Calculated properties

According to PBEsol+D3, the (10-10) surface plane of hexagonal gallium nitride (11.0 Å film) has a valence band maximum below the vacuum level of 5.90 eV. In experiments on GaN (P63mc), the ionisation energy is 7.5 eV (p-type; sum of electron affinity and band gap). According to revPBE, the (001) surface of FeSe2 (Pa-3) (11.4 Å film) (remark: doubtful) has a valence band maximum below the vacuum level of 4.69 eV.